| Formula | Space group | Case | Functional | Remark | Result |
|---|---|---|---|---|---|
| Hf$_{0.5}$Zr$_{0.5}$O$_{2}$, tetragonal, S.G. P42/nmc, 3.12% of cation sites occupied by Si | - | stress-free, one quasi-random Zr16Hf15SiO64 cell | hybrid DFT (HSE06) | not checked against measurements; the tetragonal cell is distorted, and is tetragonal only on average | pseudocubic lattice parameter, shortest axis 5.064 Å; b$_{pc}$ (a$_{pc}$ ≤ b$_{pc}$ ≤ c$_{pc}$) 5.082 Å; largest pseudocubic lattice parameter 5.219 Å |
| Si$_{2}$Cl$_{6}$ on the bare p(2×2)-reconstructed Si(100) surface with buckled dimers | - | coverage 0.85 per nm², intact | HSE06-D3//r²SCAN+rVV10 | the same calculation in r2SCAN+rVV10 missed its lab check; at best metastable, as a reacted form is lower in r2SCAN+rVV10 | E$_{slab}$+ads − E$_{slab}$ − E$_{ads}$,free -1.48 eV |
| InGaZnO4 | P2/m | vacancy of In, Ga and Zn ordered in rows, charge -1, spin 1, on the In site with 6 O at a mean 2.19 Å, about C2h symmetry, nucleus: In with 6 O at 2.15 to 2.21 Å, 3.82 Å from the atom with the most spin, mean of 2 alike | PBEsol on HSE06 geometries | this charge is never the stable one; the isotropic part lacks core polarization | A$_{iso}$(¹¹⁵In) -0.67 MHz; ¹¹⁵In anisotropic HF coupling A$_{aniso}$ (A∥ = A$_{iso}$ + 2A_aniso) 0.15 MHz |
| decomposition of adsorbed CH$_{3}$C(C)CCH to adsorbed CH$_{3}$CC and adsorbed CHC on the Ru(0001) surface | - | - | harmonic transition-state theory on RPBE//rev-vdW-DF2 | - | log10 of the forward rate coefficient in s⁻¹ at 200 °C -0.2; log10 of the forward rate coefficient in s⁻¹ at 300 °C 2.2; log10 of the forward rate coefficient in s⁻¹ at 400 °C 3.9; log10 of the reverse rate constant in s⁻¹ at 300 °C, per site at unit coverages 1.7 |
| gaseous VOF | - | name: fluorooxovanadium | B2GP-PLYP-D3(BJ)//ωB97X-D3(BJ) | not checked against measurements | IP_ad 8.57 eV; vertical electron affinity EA_v 1.37 eV; EA_adiab 1.49 eV; VDE (anion) 1.55 eV |
| clean Mo(110) surface | - | isopropanol adsorbed, 1.12 nm² cell | r²SCAN+rVV10 | - | change in the surface-normal dipole moment per cell on adsorption, positive if its positive end is on the vacuum side 0.63 e Å; Φ(with adsorbate) − Φ(without adsorbate) -1.03 eV; ZPE correction to E$_{ads}$ 0.02 eV; ΔS$_{ads}$ (harmonic, 250 °C, 1 bar) -164 J/(mol K) |
| Ga-doped 4H-SiC (P6₃mc, 1.56% of C sites substituted, 7.6×10²⁰ cm⁻³) | - | periodic array of neutral dopants, site beside 4 Si (hexagonal), at the undoped r2SCAN lattice, site symmetry 3m, no spin-orbit coupling | HSE06 on r²SCAN geometries | not checked against measurements; another form is close in energy, and other methods may prefer it | calculated mean energy of the third-lowest minority-spin impurity band in the gap (above the valence band edge) 1.66 eV; calculated bottom of the third-lowest minority-spin impurity band in the gap (above the valence band edge) 1.63 eV; calculated top of the third-lowest minority-spin impurity band in the gap (above the valence band edge) 1.76 eV; filling of the third-lowest minority-spin impurity band in the gap 25 %; share on Ga of the third-lowest minority-spin impurity band in the gap 30 %; share on Ga's neighbors of the third-lowest minority-spin impurity band in the gap 25 % |
| Al6Re | Cmcm | randomly placed Al vacancies, 6.1 per 100 lattice sites, or 7% of the Al sites | DFT-PBEsol | the perfect host distorts too; many defects may have changed form on relaxing; not fully relaxed | Fermi-level DOS per atom 0.36 states/(eV atom) |